Simulation summary

Calculations on a surface Ti atom (bonded to 5 N, and to Cl of the adsorbate; 0.1 Å above the adsorbate-free surface's top heavy atom) beside the adsorbed product of the step TaCl5 → TaCl4* + Cl* on pristine TiN(100) (surface coverage 0.86 nm⁻²) with RPBE ΔSCF on r2SCAN+rVV10 geometries (remark: its lab check passed, but had no case like this; its calibration, in a metal, may not carry over; the product may have lower forms) yield a BE(Ti 2p3/2) relative to the Fermi edge with single-line experimental calibration of 455.21 eV.
Calculations on a surface N atom (bonded to 2 H and Si, and to Al of the adsorbate; donating an H bond to N; level with the adsorbate-free surface's top heavy atom) beside intact adsorbed AlMe2(OiPr) on Si(100)-(2×1) with every dimer capped by one NH2 and one H, the NH2 groups aligned on one side of the row (surface coverage 0.85 nm⁻²) with PBEsol ΔSCF on r2SCAN+rVV10 geometries (remark: its lab check passed, but had no case like this) yield a binding energy E_b of the nitrogen 1s level with respect to the vacuum level of the surface without adsorbates (calibrated to one measured line) of 403.26 eV.
With RPBE ΔSCF on r2SCAN+rVV10 geometries, we obtain for a C atom (bonded to 3 H and C; one of 9 alike) of intact adsorbed Ta(NtBu)(NEt2)3 on pristine Ru(0001) (surface coverage 0.63 nm⁻²) (remark: not checked against measurements; a charge-transfer final state, so the main line may lie higher) a core-level C 1s binding-energy shift (relative to C bonded to 3 H and C in gaseous Ta(NtBu)(NEt2)3, a mean over 9 such atoms, after adding the adsorbate-free surface's work function) of 0.14 eV.
Calculations on Cu migration by the interstitial mechanism in anatase TiO2 (I41/amd) (path: the lowest for long-range travel, charge +1) with HSE06 (remark: not checked against measurements) yield an activation barrier for hopping of 0.59 eV, a migration volume ΔV_m = ∂E_m/∂P of 1.7 Å^3, a strain derivative of the migration barrier for biaxial strain in the (001) plane (tensile positive) of -7 meV/%, a min. dE_m/dε over orientations (uniaxial stress ∥ [100], tensile ε > 0) of -71 meV/% and a highest change in migration barrier per unit tensile strain over all orientations, uniaxial stress along [100] of 66 meV/%.
With PBEsol, we obtain for a F monomer on bare InP(110) (remark: not checked against measurements) an adsorption energy relative to the free atom (negative = bound) of -3.565 eV.
With r2SCAN on HSE06 geometries, we obtain for Co on Sn's site in rutile SnO2 (P42/mnm) (charge 0, spin 1/2, about D2h symmetry, nucleus: Sn with 6 O at 2.04 to 2.11 Å, 3.66 Å from the atom with the most spin, mean of 4 alike) a Voronoi atomic spin population ρ of -0.001 electrons.
Calculations on O_N-Ge_Al in w-aluminum nitride (Cs geometry, charge q = 0) with r2SCAN yield an average O–Al bond length over 3 bonds to the defect O of 1.803 angstrom and a total magnetic moment (spin contribution) of 0 Bohr magnetons.
With r2SCAN on HSE06 geometries, we obtain for a Sc_Hf center in HZO (HfZrO4) (Pc) (polar orthorhombic phase, Hf and Zr in alternate (001) planes, charge 0, spin 1/2, about C1 symmetry, nucleus: Sc with 7 O at 2.11 to 2.32 Å, part of the defect, 2.16 Å from the atom with the most spin) (remark: transition-metal guests' couplings missed their lab check; a lower, rearranged state exists) an isotropic ⁴⁵Sc hyperfine coupling constant A_iso of -16.5 MHz and an axial ⁴⁵Sc HFC parameter b (A_∥ = A_iso + 2b) of -0.25 MHz.
Calculations on the reaction OH* + NH3 → NH2* + H2O (surface group's replacement) on (101) face of α-cristobalite (SiO2) bearing 4.9 single silanols (≡Si–OH) per square nanometre (lateral cell size 1.63 nm²) with rev-vdW-DF2//r2SCAN+rVV10 (remark: not checked against measurements) yield an adsorption energy prior to reaction (negative values indicate binding) of -0.70 eV, a net energy change from isolated reactants to isolated products of 0.43 eV, a reaction energy at the best site found, after byproduct desorption and relative to the separated reactants of 0.35 eV, a reaction energy from isolated reactants to adsorbed products (before desorption) of -0.28 eV and a ΔE for desorption of the volatile product of 0.71 eV.
Calculations on the reaction HfF* → Hf* + F* on Si-terminated HfSi(210) (axes b < c < a) with harmonic transition-state theory on RPBE//rev-vdW-DF2 yield a base-10 logarithm of the forward reaction rate constant in s⁻¹ at 200 °C of -5.0, a base-10 logarithm of the forward reaction rate constant in s⁻¹ at 300 °C of -2.0, a base-10 logarithm of the forward reaction rate constant in s⁻¹ at 400 °C of 0.1 and a log10 of the reverse rate constant in s⁻¹ at 300 °C, per site at unit coverages of 7.9.
With r2SCAN+rVV10, we obtain for parallel-stacked MgCl2 on top of ZrS2 with AbC CaB stacking (site letters run upward, cations lowercase and anions uppercase, layers constrained to equal in-plane lattice constants) (remark: not checked against measurements) an E_rel (reference: AbC AbC stacking) of 56.51 meV per unit cell, a perpendicular distance between facing atomic planes of neighbouring layers of 3.657 angstrom and an electrostatic potential step Δφ across the slab (vacuum above minus below) of 90.3 mV.
With B3LYP-D4/C-PCM, we obtain for the intermediate in the aqueous cleavage of the Si-Si bond of SiF-Si at a corner of a ten-atom cage cut from silicon and capped with H, as on a (111) face (a cluster model of silicon) by water (helped by H3PO4) (3 further explicit waters, etchant at 1 mol/L, associative path; at this point: adduct) a Si(central)–Si(leaving) bond length of 2.474 angstrom, a Si–O distance to the incoming group of 1.797 angstrom and a ∠(new ligand–central atom–leaving group) of 89 °.
With HSE06 on r2SCAN geometries, we obtain for a Ga atom (bonded to 4 O; 2.51 Å from the defect) at interstitial H (charge -1; as H on metal; nearest metals Ga at 1.5 Å, Ga at 2.5 Å, Ga at 2.8 Å, Ga at 3.0 Å and Ga at 3.1 Å) in a-Ga-Zn-O (cation ratio Ga:Zn = 2:1) (remark: such values missed their lab check; a learned potential made the glass; usually not the lowest form at this charge) a ⁷¹Ga QCC (C_Q) of -7.6 MHz.
Calculations on Re migration by the interstitial mechanism in NiSi2 (Fm-3m) with RPBE on r2SCAN geometries (remark: not checked against measurements) yield an E_m (3D) of 4.44 eV and a solution energy at the highest saddle point, relative to bulk Re of 5.25 eV.
Calculations on V_Ga-Sn_Ga in β-gallium oxide (C2/m) (charge 0, spin 1, on the Ga site with 4 O at a mean 1.84 Å and the Ga site with 4 O at a mean 1.84 Å, about C2h symmetry, nucleus: Ga with 4 O at 1.83 to 1.88 Å, 3.27 Å from the atom with the most spin, mean of 4 alike) with DD-PBE0 on HSE06 geometries (remark: the isotropic part lacks core polarization) yield an A_iso(⁶⁹Ga) of -1.43 MHz and a Ga-69 dipolar hyperfine constant A_dip (A∥ = A_iso + 2A_dip) of 0.20 MHz.
Calculations on a Ga atom (bonded to 4 O; 2.87 Å from the defect) at an O vacancy (charge 0; the missing O was bonded to 3 Ga; nearest metals Ga at 1.5 Å, Ga at 1.8 Å, Ga at 2.4 Å, Ga at 2.9 Å and In at 3.6 Å) in a-In-Ga-O (cation ratio In:Ga = 1:5) with r2SCAN (remark: not checked against measurements; a learned potential made the glass; with the core hole its sign may differ) yield a Ga 1s binding energy shift without final-state effects, relative to the Ga average in the defect-free film of 0.71 eV and an initial-state chemical shift of the Ga 1s XPS binding energy from the same atom's defect-free value of 0.20 eV.
Calculations on a Ga atom (bonded to 1 O at 1.89 Å and 3 N at 1.89 to 1.95 Å; bonded to the added O; 1.5 Å into the GaN from the interface at the N face (000-1) of GaN) at an N dangling bond (backed by three Ga) with O in place of the N (charge 0; 1.1 Å into the GaN from the interface at the N face (000-1) of GaN) in a stack of SiO2/GaN system (polar GaN orientations) with PBEsol ΔSCF on HSE06 geometries (remark: atoms' shifts narrowly missed their lab check; one small model of the interface) yield a Ga 2p XPS peak shift towards higher binding energy from the mean peak position inside defect-free GaN of 0.19 eV, a Ga 2p ΔBE (initial-state part, ref. mean BE inside GaN without the defect) of -0.05 eV and a final-state contribution to the Ga 2p binding-energy shift relative to the mean line inside defect-free GaN of 0.24 eV.
Calculations on gaseous ScH(NMe2) (name: (dimethylamido)hydridoscandium) with ωB97M-V//ωB97X-D3(BJ) (remark: not checked against measurements) yield an adiabatic EA of 0.60 eV.
With r2SCAN+rVV10, we obtain for TiO2 (anatase, 16 f.u. cell, 1 C in place of Ti) (stress σ = 0) (remark: this method missed its lab check; these methods wrongly put other TiO2 phases below rutile) an energy difference ΔE relative to the rutile structure of 21.6 meV per formula unit.
With PBEsol ΔSCF on r2SCAN+rVV10 geometries, we obtain for a C atom (in C9H21O3Ti; bonded to 3 H and C; one of 6 alike) of the adsorbed product of the step O-H* + Ti(OiPr)4 → O-Ti(OiPr)3* + iPrOH on Ge(100)-(2×1), with one OH and one H on each dimer, and every OH on the same side of the row (coverage 0.78 per nm²) (remark: not checked against measurements; the product may have lower forms) a core-level C 1s binding-energy shift (relative to C bonded to 3 H and C in gaseous Ti(OiPr)4) of -0.70 eV.
Calculations on the band of the antisymmetric C-H stretch of CH3 bonded to Si (the highest in wavenumber of 3 such; 2 modes per cell) at the reacting site after the step SiMe3(NMe2) → SiMe3* + NMe2* on clean GaN(10-10) slab (A_cell = 1.0 nm²) with rev-vdW-DF2 (remark: the product may have lower forms) yield a harmonic freq. (intensity-weighted avg.) of 3075 cm-1.
Calculations on Al/P co-doped tetragonal Hf0.5Zr0.5O2 (P42/nmc) with 6.25% Al and 6.25% P on the cation sites (no applied stress, one SQS realization with cell contents Hf14Zr14Al2P2O64) with PBEsol (remark: not checked against measurements; the tetragonal cell is distorted, and is tetragonal only on average) yield a pseudocubic short-axis length of 5.028 angstrom, an intermediate pseudo-cubic cell parameter of 5.059 angstrom and a longest pseudocubic axis of 5.187 angstrom.
With r2SCAN with HSE06 band edges, we obtain for a Pt_Ta center in Aurivillius-phase strontium bismuth tantalate (Cmc2_1) (using elemental reference phases for the atomic chemical potentials) (remark: not checked against measurements) an energy of defect formation with the Fermi level at the gap centre of 9.51 eV and a preferred defect charge q with the electron chemical potential at mid-gap of -1 e.
With LAK on r2SCAN geometries, we obtain for an O atom (bonded to 2 In and 2 Zn; 3.14 Å from the defect) at an O vacancy holding one H (charge -1; as H on metal; the missing O was bonded to 1 In, 1 Ga and 1 Zn; nearest metals Ga at 1.5 Å, Zn at 1.9 Å, In at 2.0 Å, Zn at 3.4 Å and Zn at 3.7 Å) in In-Ga-Zn oxide (amorphous, 2:1:2 metal atomic ratio) (remark: such values missed their lab check; a learned potential made the glass; it may ionize in a larger cell; metals trap two of the electrons, and in HSE06 such forms are almost never as stable as charge +1) a C_Q(¹⁷O) of 1.83 MHz.